Calculated properties

Cs2WBr6 (Fm-3m, No. 225) by mBEEF -> DOS near E_F (about ±0.2 eV) 1.461 states/eV per atom
CaMgS2, (001)-oriented slab, roughly 8 angstroms thick, using the ordered phase's crystallographic axes, outermost magnesium atoms replaced by copper by DFT-PBEsol -> DOS near E_F (about ±0.2 eV) 0.539 states/eV per atom
Ru2PtAg (R3m), (11-20) surface, 4.1 Å film by BEEF-vdW -> DOS near E_F (about ±0.2 eV) 1.429 states/eV per atom
Sc4PdNi3 (R-3m, No. 166) by DFT-PBEsol -> DOS near E_F (about ±0.2 eV) 0.679 states/eV per atom, G_H 46.53 GPa, isotropic Young's modulus in the Voigt–Reuss–Hill (VRH) scheme 123.7 GPa, stiffness matrix element C11 184.5 GPa, stiffness matrix element C12 90.93 GPa, stiffness matrix element C13 86.98 GPa
YInGaN3, (100)-oriented slab, roughly 11 angstroms thick, using the ordered phase's crystallographic axes, outermost nitrogen atoms replaced by arsenic by DFT-PBEsol -> DOS near E_F (about ±0.2 eV) 0.099 states/eV per atom
SbVS4 (C2/m) by HSE06+D3(BJ) -> DOS near E_F (about ±0.2 eV) 0.071 states/eV per atom, spin polarization P close to the Fermi level 37.43 %, max. atomic spin moment m_s 1.767 μ_B
HfZr2TiN4 (P-6m2) by HISS -> DOS near E_F (about ±0.2 eV) 0.232 states/eV per atom
(110) Ba2Ca3Ag2 surface (C2/m, No. 12), film 8.4 angstroms in thickness by HSE03 -> DOS near E_F (about ±0.2 eV) 0.885 states/eV per atom
TiMoSi4 (C2/m), (100) surface, 13.5 Å film by rev-vdW-DF2 -> DOS near E_F (about ±0.2 eV) 0.535 states/eV per atom
(110) Ti4CuGa5 surface (P4/m, No. 83), film 13.1 angstroms in thickness by DFT (LDA) -> DOS near E_F (about ±0.2 eV) 0.804 states/eV per atom
Hf4C2SbAs (P-6m2, No. 187) by r2SCAN+D3(BJ)-ATM -> DOS near E_F (about ±0.2 eV) 0.481 states/eV per atom
LuAuSi (P-6m2), (11-20) surface, 4.3 Å film by r2SCAN+SOC (remark: doubtful) -> DOS near E_F (about ±0.2 eV) 0.768 states/eV per atom
(010) MgHf5N6 surface (C2/m, No. 12), film 14.2 angstroms in thickness by vdW-DF2 -> DOS near E_F (about ±0.2 eV) 0.389 states/eV per atom
Mg8In3 (C2/m), (100) surface, 14.4 Å film by DFT-PBEsol -> DOS near E_F (about ±0.2 eV) 0.437 states/eV per atom
(100) In5PAs4 surface (I4/mmm, No. 139), film 7.9 angstroms in thickness by DFT-r2SCAN (remark: doubtful) -> DOS near E_F (about ±0.2 eV) 0.411 states/eV per atom
(001) Ta4Mo surface (I4/mmm, No. 139), film 8.2 angstroms in thickness by DFT (LDA) -> DOS near E_F (about ±0.2 eV) 1.061 states/eV per atom